DFT results

PBEsol predicts that rhombohedral RbKSrCr₂O₈ (space group R3m, rhombohedral) ((0001)-plane biaxial strain: +4.5%) (remark: doubtful) has a hole mass (harmonic mean over directions) of 3.379 m_e.

PBEsol gives LiScO2 (space group R-3m) a formation energy of -2.92 eV/atom.

EAM (force field) gives Cu2Al3 (space group P-3m1) (+1.6% biaxial strain in the (10-10) plane, other dimensions held) an energy relative to the unstrained cell of 4.274 meV/atom and a mean in-plane stress, positive in tension of 2.526 GPa.

SevenNet-l3i5 (machine-learned potential) predicts that NiAgAl4 (space group P4/mmm) has a shear modulus (Hill average) of 28.03 GPa, a Young's modulus (Hill average) of 76.32 GPa, an elastic constant C11 of 127.9 GPa, an elastic constant C12 of 80.76 GPa, an elastic constant C13 of 75.16 GPa and an elastic constant C33 of 112.1 GPa.

revTPSS predicts that trigonal Ge₂Sb₂Se₅ (space group P-3m1, trigonal) (P-3m1-ordered, unlike-pair fraction 14%) has a density of states within about 0.4 eV of the Fermi level of 0.191 states/eV per atom.

optB88-vdW gives rhombohedral BaTiH₄ (space group R-3m, rhombohedral) a formation energy of -0.28 eV/atom.

EAM (force field) gives Mo5W4Al (space group P4/mmm) (on the lattice of Ta5W4Al) a shear modulus (Hill average) of 88.05 GPa, a Young's modulus (Hill average) of 223.3 GPa, an elastic constant C11 of 367.4 GPa, an elastic constant C12 of 143.5 GPa, an elastic constant C13 of 106.9 GPa and an elastic constant C33 of 154.2 GPa.

BLYP gives trigonal NaMgSbCl₆ (space group P312, trigonal) a mean electron effective mass of 1.22 m_e.

HSE06 predicts that monoclinic Al₂B₄As₃PSb₂ (space group Cm, monoclinic) (-3% strain applied along the [010] axis) has a lattice constant a of 19.47 Å, a lattice constant b of 3.558 Å, a lattice constant c of 6.390 Å, a density of 4.748 g/cm³, a mean distance to the nearest neighbour of 2.150 Å and a shortest distance from Sb to its first shell of neighbours of 2.218 Å.

MACE-MPA-0 (machine-learned potential) predicts that orthorhombic ScBN₂ (space group Pmma, orthorhombic) (remark: doubtful: it includes the strain energy of another functional's geometry) has a formation energy of -0.91 eV/atom.

HSEsol gives tetragonal Sc₄ZrFe₅ (space group P4/mmm, tetragonal) a calculated band gap of 0.00 eV.

HISS+SOC predicts that monoclinic Sc₃Pd₄Zn₂ (space group C2/m, monoclinic) has a density of states within about 0.2 eV of the Fermi level of 0.358 states/eV per atom.